Crystal  Symmetry  System  Method  Remark  Result
O-vacancy defect near the interface of an amorphous Al$_2$O$_3$ film on amorphous InGaZn$_4$O$_7$  -  3.7 Å into the amorphous InGaZn4O7 from interface 1, at a site bonded to 1 In + 3 Zn  HISS  one site in one model; shallow levels aren't counted; a lower structure may be missing  stable charge state at the VBM of amorphous InGaZn$_4$O$_7$ 2 e; stable defect charge for the Fermi level at the bottom of the conduction band of amorphous InGaZn$_4$O$_7$ 0.00 e
underdense amorphous InGaZnO$_4$ of density 5.24 g/cm³  -  Ga atom (bonded to 4 O at 1.81 to 1.85 Å), defect-free, quenched sample 5  HSE06 on r2SCAN geometries  such values missed their lab check; a learned potential made the glass  nuclear quadrupole coupling constant C_Q of ⁷¹Ga 13.1 MHz
Kr–In pair (neutral atoms, isolated)  -  lowest electronic state found, spin-unrestricted  scalar-relativistic r2SCAN  -  ⟨S²⟩ at 1.3 Å 0.76; ⟨S²⟩ at 1.4 Å 0.76; ⟨S²⟩ at 1.5 Å 0.76; ⟨S²⟩ at 1.6 Å 0.76; ⟨S²⟩ at 1.8 Å 0.76; ⟨S²⟩ at 2 Å 0.76
perovskite SrTiO3 with 1 In for Ti and 1 F for O in 4 formula units  -  lowest arrangement found, stress-free, space group P1, pseudocubic axes a ≤ b ≤ c  LDA  not checked against measurements  lattice constant a 3.870 Å; unit cell parameter b 3.931 Å; c 3.944 Å; V per formula unit 60.00 Å3; average inter-octahedral bond angle at the shared anions 164.6 °; maximum absolute deviation of the lattice angles α, β, γ from 90° 0.3 °
P42/nmc tetragonal Hf$_{0.5}$Zr$_{0.5}$O$_2$, Zn on 3.12% of cation sites, compensating O vacancies on 1.56% of O sites  -  clamped to the polar phase's (001) plane at 0% biaxial strain, in its own lowest orientation, one quasi-random Zr16Hf15ZnO63 cell  r2SCAN+rVV10  -  average Bader charge of Zn 1.35 e; average Bader charge of Hf 2.73 e; average Bader charge of Zr 2.69 e; average Bader charge of O -1.36 e
monoclinic HfO$_2$  -  point defect $\mathrm{V_{Hf}}$, charge +1, spin 1/2, about C1 symmetry, nucleus: O with 3 Hf at 2.04 to 2.10 Å, 2.82 Å from the atom with the most spin  r2SCAN on HSE06 geometries  a lower, rearranged state exists; the state is in doubt; the sign means little, as η is near 1  ¹⁷O NQCC 0.96 MHz
Si-doped m-ZrO$_2$ (P21/c), 3.12 cat% Si  -  stress-free, one quasi-random Zr31SiO64 cell  HSE06  not checked against measurements  shortest cell edge in the pseudocubic setting 5.139 Å; intermediate pseudocubic lattice parameter 5.166 Å; long-axis lattice parameter of the pseudocubic cell 5.344 Å
gas-phase reaction MoO(OEt)4 → MoO(OEt)3 + OEt  -  -  a collision-limit estimate on r2SCAN-D4//PBE0-D3(BJ)  not checked against measurements  log10 of an upper bound on the high-pressure rate constant in s⁻¹ at 200 °C -10.3; log10 of an upper bound on the high-pressure rate constant in s⁻¹ at 300 °C -4.7; log10 of an upper bound on the high-pressure rate constant in s⁻¹ at 400 °C -0.8
otherwise hydrogen-covered 4H-SiC(0001)  -  reaction PH2* → PH* + H* (decomposition of an adsorbed fragment; the group's H moves to a surface Si atom that is two bonds from its site) at two neighbouring top atoms (Si-PH2 and bare Si), 0.98 nm² cell  transition-state theory on rev-vdW-DF2//r2SCAN+rVV10  r2SCAN+rVV10 missed its lab check on barriers  common logarithm of the reaction rate constant over the barrier (s⁻¹) at T = 1100 °C 11.8; common logarithm of the reaction rate constant over the barrier (s⁻¹) at T = 1350 °C 12.0; common logarithm of the reaction rate constant over the barrier (s⁻¹) at T = 1600 °C 12.1
a-InGaZnO (In:Ga:Zn = 2:2:1)  -  O atom (neighbours Ga at 1.87 Å (which has 4 O), Ga at 1.95 Å (5 O), In at 2.16 Å (5 O), Zn at 2.24 Å (6 O)), defect-free, quenched sample 3  LAK ΔSCF on r2SCAN geometries  not checked against measurements; a learned potential made the glass  ΔBE(O 1s) relative to the O mean in the defect-free film 0.58 eV
substitutional fluorine impurity (F_O) in an amorphous oxide of In and Zn in the atomic ratio 1:2  -  at an O site originally bonded to Zn at 1.96 Å, Zn at 2.03 Å, In at 2.06 Å, In at 2.46 Å, Fermi level at the conduction band minimum, against ½F2 and ½O2  r²SCAN  a learned potential made the glass; not checked against measurements; one site in one model; in a larger cell the conduction band may take its electrons  E^f (q = -1) 0.26 eV
gas-phase dissociative ionization e⁻ + SnMe2(NMe2) → SnMe(NMe2) + CH3⁺ + 2 e⁻  -  -  PBE0-D3(BJ)//ωB97X-D3(BJ)  not checked against measurements  reaction threshold energy from thermochemistry at 0 K 11.24 eV
adsorbed CH$_3$NC(CH$_3$)O on Ni(111)  -  -  rev-vdW-DF2  this method missed its lab check  energy of formation from CH$_4$(g), NH$_3$(g), H$_2$O(g) and H$_2$(g) 2.27 eV
CH$_3$CC on Al/Ni-terminated NiAl(110)  -  -  rev-vdW-DF2  -  d(C_ads–Ni_surf), shortest 1.93 Å; d(C_ads–Al_surf), shortest 1.98 Å; maximum C–C bond distance in the adsorbate 1.50 Å; d_C–H of the adsorbed species 1.10 Å
loss of H⁻ from HCOF on gas-phase electron attachment to leave neutral FCO  -  -  B2GP-PLYP-D3(BJ)//ωB97X-D3(BJ)  not checked against measurements  reaction threshold energy from thermochemistry at 0 K 3.70 eV
Y$_2$Mo$_3$Si$_4$  P2$_1$/c  r2SCAN structure, axes c < a < b  PBEsol + Boltzmann transport with a constant relaxation time  the same calculation in r2SCAN missed its lab check on Hall coefficients for a constant mean free path  directional mean of the ordinary Hall coefficient for ω$_{cτ}$ ≪ 1 at 295 K (R$_H$ < 0 for electrons) -10.8 ×10⁻¹⁰ m³/C